First-principles data

rearranged amorphous Al₂O₃ with OH, then modified by adding 3.6 HCl per nm², recoil ejection of Cl from the surface, kick along the outward normal to the Cl atom, which has no covalent bonds to the surface and is outermost, 1.11 nm² cell at 0 K, one trajectory after a recoil of 6.957 eV by r²SCAN molecular dynamics (remark: a learned potential made the glass) -> force on Cl at 68.68 fs (positive back toward the surface) 0.82 eV/Å, force on Cl at 82.18 fs (positive back toward the surface) 0.62 eV/Å, force on Cl at 95.68 fs (positive back toward the surface) 0.45 eV/Å